Simulation summary

Compound	Symmetry	System	measured	Functional	Remark	Result
hexagonal intermetallic ScPd₂Al₃	P6/mmm	-	-	r2SCAN-L	-	heat of formation -0.74 eV atom⁻¹
monoclinic Ba₂MgAgAu₄Zn₄	C2/m	-	-	DFT (PBEsol)	-	heat of formation -0.44 eV atom⁻¹
Pt5Ni	Amm2	-	-	AM05	-	net magnetic moment μ 0.33 μ_B/atom
Ga2AlBP4	P-42m	-	-	GW (G0W0@r2SCAN)	-	theoretical band gap 1.77 eV
BiSbSeTe2	P2/m	+1.5% uniaxial strain along [010]	-	rVV10	-	V/N 33.3 Å^3/atom
tetragonal intermetallic TaNi₆Cd	P4/mmm	-	-	DFT-LDA	-	density of electronic states g(E) within roughly 0.2 eV on either side of the Fermi level 0.880 states/eV per atom
tetragonal Ba₂CuO₂F₂	I4/mmm	-	-	HSE06 hybrid DFT	-	V/N 16.1 Å^3/atom
tetragonal intermetallic RuTi₂	I4/mmm	-	-	PET-OMat-S (machine-learned potential)	-	V/N 15.3 Å^3/atom
orthorhombic Na₄TlI₅ (sodium thallium iodide)	Immm	-	-	DFT (PBEsol)	-	minimum optical phonon frequency ω_min at the Γ point (imaginary modes negative) 24.04 1/cm; ⟨ε_∞⟩ 4.082; orientationally averaged refractive index in the long-wavelength limit 2.020
hexagonal La₂ScAlO₆ (lanthanum scandium aluminum oxide)	P6̄m2	-	-	r2SCAN+D3(BJ)-ATM	-	hole conductivity effective mass (directional harmonic mean) 1.515 m₀
orthorhombic MgGeAsP	I2₁2₁2₁	-	-	r2SCAN meta-GGA	-	mass density 3.613 g/cc; mean nearest-neighbor separation 2.418 Å; length of lattice vector a 5.819 Å; lattice constant b 5.899 Å; c 10.86 Å; avg. distance from P to its 4 NNs 2.450 Å
rhombohedral intermetallic Ti₃Nb₃Au₂	R32	-	-	HSE06 hybrid DFT	-	theoretical band gap 0.00 eV
cubic intermetallic Mo₆RuAg	Pm3̄	-	-	PET-OMat-S (machine-learned potential)	without LO-TO splitting	ω_max(Γ) 248 1/cm
chalcopyrite CuAlSe2	I-42d	+1.5% uniaxial strain along [110]	-	PET-OMat-S (machine-learned potential)	-	strain energy per atom 1.145 meV atom⁻¹; uniaxial stress (tension positive) 1.074 GPa
InNiSn	F-43m	-	-	HSE06 hybrid DFT	-	minimum optical phonon frequency ω_min at the Γ point (imaginary modes negative) 140.6 1/cm
rhombohedral Be₃Zn₂SeTe₄	R3m	-0.75% uniaxial strain along [11-20]	-	DFT (PBEsol)	-	V/N 23.1 Å^3/atom
tetragonal aluminum monophosphide (AlP)	P4₂/mnm	+1.5% biaxial strain in the (100) plane	-	BEEF-vdW	-	strain energy per atom 3.807 meV atom⁻¹; average in-plane stress (tensile positive) 1.983 GPa
tetragonal Ga₄GeSb₂Te	I4̄2m	-	-	MS0	doubtful: the gap is so narrow that the bands may be inverted	hole conductivity effective mass (directional harmonic mean) 0.042 m₀
SeTe2	P1	-0.5% biaxial strain in the (001) plane	-	r2SCAN+D3(BJ)	-	minimum optical phonon frequency ω_min at the Γ point (imaginary modes negative) 47.05 1/cm
LuO2	C2/m	-	-	r2SCAN meta-GGA	-	V/N 12.2 Å^3/atom
rhombohedral Cs₃Rb₂CuSb₂ (cesium rubidium copper antimonide)	R3̄m	+1.5% shear strain between [0001] and [11-20]	-	PET-OMAD-S (machine-learned potential)	-	strain energy per atom 0.200 meV atom⁻¹; shear stress 0.096 GPa
tetragonal Ba₄GeP	P4/mmm	+5.4% shear strain between [110] and [001]	-	r2SCAN meta-GGA	without LO-TO splitting	ω_max(Γ) 189 1/cm
CdHg3S2Te2	Amm2	-	-	HSE06 hybrid DFT	-	theoretical band gap 0.27 eV
rhombohedral BaPdH₂ (barium palladium hydride)	R3̄m	-	-	DFT (PBEsol)	-	elastic stiffness coefficient c13 22.97 GPa; elastic stiffness coefficient c33 28.66 GPa; elastic stiffness coefficient c44 3.16 GPa; Poisson's ratio (Hill) 0.388; polycrystalline longitudinal elastic wave velocity v_l 2.756 km/s; polycrystalline shear wave velocity 1.179 km/s
tetragonal CaZn₂GaSi (calcium zinc gallium silicide)	I4̄m2	on the lattice of CaZn2AlSi	-	DFT-LDA	-	density of electronic states g(E) within roughly 0.2 eV on either side of the Fermi level 0.188 states/eV per atom
Zr4CSb2P	P-3m1	-	-	r2SCAN meta-GGA	-	density of electronic states g(E) within roughly 0.2 eV on either side of the Fermi level 0.522 states/eV per atom
tetragonal intermetallic Mg₃ZnZr₄Bi₄	I4mm	-	-	r2SCAN meta-GGA	-	density of electronic states g(E) within roughly 0.4 eV on either side of the Fermi level 0.427 states/eV per atom; highest Gamma-point phonon wavenumber of the calculated cell 242.6 1/cm; mixing energy relative to MgZrBi and ZnZrBi in the P4/nmm structure 7.327 meV atom⁻¹
orthorhombic intermetallic LaIrPt	Imma	-	-	DFT (PBEsol)	-	minimum optical phonon frequency ω_min at the Γ point (imaginary modes negative) 58.80 1/cm
α-O	C2/m	at 3 GPa	-	HSE06+D3(BJ)	-	theoretical band gap 4.13 eV
rhombohedral Ga₂Al₂BP₅	R3m	-	-	DFT (PBEsol)	doubtful	⟨ε_∞⟩ 9.755; orientationally averaged refractive index in the long-wavelength limit 3.123
orthorhombic strontium monoaluminate (SrAl₂O₄)	Pnma	-	SrAl2O4 (SOL-A): formation enthalpy = -559.4 kcal/mol, or -3.465 eV/atom (298 K)	r2SCAN meta-GGA	-	heat of formation -3.16 eV atom⁻¹
InGa3P2Sb2	P3m1	+3% biaxial strain in the (0001) plane, other dimensions held	-	PET-OMat-S (machine-learned potential)	-	strain energy per atom 18.01 meV atom⁻¹; average in-plane stress (tensile positive) 3.377 GPa